DFT results

We ran mBEEF on a substitutional Cr impurity at the Ge site (Cr_Ge) in A15 GeV3 (substitution level 1/8) (remark: doubtful: it includes the strain energy of another functional's geometry) and found that its substitution energy is 1.61 eV. We ran rVV10 on a freestanding sheet of RhS3Sb (P2_1/m) (layer count 1) and found that its cleavage energy is 0.38 J/m2. When InKS(001) surface (Cmcm) (12.0 Å thick) is calculated with DFT (LDA), the theoretical smallest direct gap is 1.108 eV. When monoclinic indium niobate(010) surface (5.8 Å thick) is calculated with DFT-HSE06, the theoretical band gap is 4.70 eV. We ran DFT-HSE06 on a substitutional Au impurity at the Ru site (AuRu) in PRuY (P-62m) (substitution level 1/9) and found that its density of states within about 0.4 eV of the Fermi level is 0.197 states/eV per atom. We ran PBEsol+DMFT on CrNbTe5(100) surface (P2_1/m) (8.8 Å thick) and found that its largest lasting moment of a d shell in the paramagnet is 2.477 μB and its largest instantaneous moment of a d shell is 2.951 μB. When FeMnSi2 (P2_1) is calculated with DFT-r2SCAN, the density of states within about 0.4 eV of the Fermi level is 0.511 states/eV per atom, the spin polarisation near the Fermi level is -55.10 % and the largest spin moment on one atom is 2.050 μB. When a substitutional Sn impurity at the In site (SnIn) (site 1 of 4) in As3Ga2In2P (P1) (substitution level 1/8) is calculated with DFT-HSE06, the theoretical widest gap near the Fermi level is 0.660 eV and the theoretical gap between filled and empty levels is 0.000 eV. We ran HSE06+D3 on C2NH8Br (P21/m) and found that its lattice constant a is 4.517 Å, its lattice constant b is 6.145 Å and its lattice constant c is 8.299 Å. We ran DFT-HSE06 on BiBr6CsLi2 (R-3) and found that its theoretical band gap is 4.22 eV. When GaGeRu6 (P-6m2) is calculated with MS-B86bl (remark: doubtful: the average over energy may be far from the value at the Fermi level itself, and can even change the other way), the density of states within about 0.4 eV of the Fermi level is 1.290 states/eV per atom. We ran PBEsol+DMFT on V (Im-3m) and found that its largest lasting moment of a d shell in the paramagnet is 0.340 μB, its largest instantaneous moment of a d shell is 1.930 μB and its mass enhancement of the quasiparticles is 1.355. When the neutral S vacancy (VS) (site 4 of 4) in Pt2S2SeTe (P3m1) (supercell of 36 atoms) is calculated with rVV10, the density of states within about 0.4 eV of the Fermi level is 0.283 states/eV per atom. We ran r2SCAN+rVV10 on a substitutional Co impurity at the Mn site (CoMn) in Ga12Mn (Im-3) (substitution level 1/4) (remark: doubtful) and found that its density of states within about 0.4 eV of the Fermi level is 0.373 states/eV per atom, its spin polarisation near the Fermi level is -8.79 %, its net spin moment of the cell is 7.008 μB and its largest spin moment on one atom is 3.348 μB. We ran DFT-r2SCAN on CTiZr (C2/m) and found that its shortest distance between two atoms is 2.122 Å. When a neutral N-on-C antisite (NC) in CNSi2Ti4 (P-3m1) (supercell of 32 atoms) is calculated with DFT-HSE06, the density of states within about 0.4 eV of the Fermi level is 0.318 states/eV per atom.